crystal; functional; remark; thermochemical threshold at 0 K [eV]
gas-phase electron-impact dissociative ionization e + IrCl3Br → IrCl3⁺ + Br + 2e; ωB97M-V//ωB97X-D3(BJ); "not checked against measurements; includes a large, rough spin-orbit shift; a ground state's spin is unsure"; 11.11
the gas-phase ion-pair formation e⁻ + Hf(iPr)(OMe)3 → Hf(iPr)(OMe)2⁺ (rearranged) + OCH3⁻ + e⁻; PBE0-D3(BJ)//ωB97X-D3(BJ); not checked against measurements; 9.29
gas-phase reaction e + SbOBr → SbBr + O⁺ + 2e; ωB97M-V//ωB97X-D3(BJ); not checked against measurements; 18.06
gas-phase ion-pair formation e⁻ + GaH2(NEtMe) → GaH2⁻ + NEtMe⁺ (rearranged) + e⁻; ωB97M-V//ωB97X-D3(BJ); not checked against measurements; 7.37